DFT results

compound & symmetry & theory & remark & result \\
\hline
3R-AgGaO$_2$ & - & r²SCAN with spin–orbit coupling & The undoped crystal's own electrons and holes change the coefficient by 10 μV/K or more up to 10¹⁸ per cm³ at 900 K, and the second set's often at heavier doping and lower temperature too. Those values hang on the gap, and on giving electrons and holes the same relaxation time. r2SCAN usually makes a gap too narrow. HSE06 gives these bands a gap of 2.01 eV & undoped Seebeck coefficient with scattering by density of states (600 K) -884 μV/K; undoped Seebeck coefficient with scattering by density of states (900 K) -584 μV/K \\
Ba$_2$HfZrS$_6$ & Fm$\bar{3}$m, #225 & HSE06 with spin–orbit coupling & - & undoped Seebeck coefficient with scattering by density of states (600 K) -975 μV/K; undoped Seebeck coefficient with scattering by density of states (900 K) -656 μV/K \\
Be$_2$Si$_2$AsP$_3$ & C2, #5 & r²SCAN with spin–orbit coupling & - & undoped Seebeck coefficient with scattering by density of states (600 K) -637 μV/K; undoped Seebeck coefficient with scattering by density of states (900 K) -387 μV/K \\
Li$_2$NiO$_3$ & C2/m, #12 & r²SCAN+U with spin–orbit coupling & - & undoped Seebeck coefficient with scattering by density of states (900 K) -435 μV/K \\
Ag2Sc2HfS6 & P-31m & HSE06 with spin–orbit coupling & - & undoped Seebeck coefficient with scattering by density of states (900 K) 233 μV/K \\
CuPtPS2 & Cmc21 & r²SCAN with spin–orbit coupling & The undoped crystal's own electrons and holes change the coefficient by 10 μV/K or more up to 10¹⁹ per cm³ at 300 K, up to 10¹⁹ at 600 K and up to 10²⁰ at 900 K, and the second set's often at heavier doping and lower temperature too. Those values, of which some even have their sign reversed, hang on the gap, and on giving electrons and holes the same relaxation time. r2SCAN usually makes a gap too narrow. HSE06 gives these bands a gap of 0.71 eV & undoped Seebeck coefficient with scattering by density of states (300 K) 36 μV/K; undoped Seebeck coefficient with scattering by density of states (600 K) 113 μV/K; undoped Seebeck coefficient with scattering by density of states (900 K) 102 μV/K \\
HgAsP & P3m1, #156 & HSE06 with spin–orbit coupling & - & undoped Seebeck coefficient with scattering by density of states (300 K) -912 μV/K; undoped Seebeck coefficient with scattering by density of states (600 K) -471 μV/K; undoped Seebeck coefficient with scattering by density of states (900 K) -321 μV/K \\
AgBiOS & P4/nmm, #129 & r²SCAN with spin–orbit coupling & The undoped crystal's own electrons and holes change the coefficient by 10 μV/K or more up to 10¹⁸ per cm³ at 600 K and up to 10¹⁹ at 900 K, and the second set's often at heavier doping and lower temperature too. Those values, of which some even have their sign reversed, hang on the gap, and on giving electrons and holes the same relaxation time. r2SCAN usually makes a gap too narrow. HSE06 gives these bands a gap of 1.12 eV & undoped Seebeck coefficient with scattering by density of states (600 K) -557 μV/K; undoped Seebeck coefficient with scattering by density of states (900 K) -369 μV/K \\
SrAuScTe$_3$ & P2$_1$/m, #11 & HSE06 with spin–orbit coupling & - & undoped Seebeck coefficient with scattering by density of states (300 K) 406 μV/K; undoped Seebeck coefficient with scattering by density of states (600 K) 144 μV/K; undoped Seebeck coefficient with scattering by density of states (900 K) 56 μV/K \\
Ag$_4$Hg$_3$Sn$_2$Se$_9$ & P1, #1 & r²SCAN with spin–orbit coupling & The undoped crystal's own electrons and holes change the coefficient by 10 μV/K or more up to 10¹⁸ per cm³ at 600 K and up to 10¹⁹ at 900 K, and the second set's often at heavier doping and lower temperature too. Those values, of which some even have their sign reversed, hang on the gap, and on giving electrons and holes the same relaxation time. r2SCAN usually makes a gap too narrow. HSE06 gives these bands a gap of 0.95 eV & undoped Seebeck coefficient with scattering by density of states (300 K) -860 μV/K; undoped Seebeck coefficient with scattering by density of states (600 K) -422 μV/K; undoped Seebeck coefficient with scattering by density of states (900 K) -271 μV/K \\
Mg$_2$Cd$_3$TeS$_4$ & I$\bar{4}$m2, #119 & HSE06 with spin–orbit coupling & - & undoped Seebeck coefficient with scattering by density of states (900 K) -918 μV/K \\
Bi$_2$O$_2$Se & I4/mmm, #139 & r²SCAN with spin–orbit coupling & The undoped crystal's own electrons and holes change the coefficient by 10 μV/K or more up to 10¹⁸ per cm³ at 600 K and up to 10¹⁹ at 900 K, and the second set's often at heavier doping and lower temperature too. Those values, of which some even have their sign reversed, hang on the gap, and on giving electrons and holes the same relaxation time. r2SCAN usually makes a gap too narrow. HSE06 gives these bands a gap of 0.82 eV & undoped Seebeck coefficient with scattering by density of states (600 K) -453 μV/K; undoped Seebeck coefficient with scattering by density of states (900 K) -291 μV/K \\